Calculated properties

Calculations on Cu2CdTiS2Se2 (Fmm2) (on the lattice of Cu2ZnTiS2Se2) with r²SCAN yield a minimum optical phonon frequency ω_min at the Γ point (imaginary modes negative) of 41.70 cm⁻¹. Calculations on hexagonal YHfPt₄Si₂ (P6̄m2) with LDA yield a calculated Eg of 0.00 eV. With WC, we obtain for hexagonal Mo₂Nb₃N₅ (P6̄m2) a density of states within about 0.2 eV of the Fermi energy of 0.412 states/eV per atom. With AM05, we obtain for rhombohedral SrCaNBr (R3̄m) a V/N of 22.1 Å³ per atom. Calculations on orthorhombic Rb₄AuCl₃ (Cmmm) with PBEsol (remark: doubtful) yield an effective mass of electrons of 0.61 m₀. With PBEsol, we obtain for monoclinic SrCa₃Ag₈ (Cm) a V/N of 22.8 Å³ per atom. With HISS+SOC, we obtain for Ca4La3YZn4 (Cm) a calculated Eg of 0.00 eV. With DD-r2SCANH, we obtain for cubic Cs₂RbRhCl₆ (Fm3̄m) (sheared by +1.5% between the [110] and [001] axes) a calculated lowest direct bandgap of 5.499 eV. Calculations on rhombohedral PtO₂ (R3̄m) with r2SCAN+D3(BJ) yield a V/N of 11.9 Å³ per atom. With PET-MAD-S 1.6 (machine-learned potential), we obtain for tetragonal AgSbSn (I4mm) (remark: without LO-TO splitting) a top zone-centre optical mode of 111 cm⁻¹. With PBEsol+SOC, we obtain for cubic Fr₂MoAgI₆ (Fm3̄m) a total magnetic moment per atom of 0.30 Bohr magnetons per atom. Calculations on Ga2InAsSb2 (Imm2) with PET-MAD-S 1.6 (machine-learned potential) (remark: without LO-TO splitting) yield a top zone-centre optical mode of 230 cm⁻¹.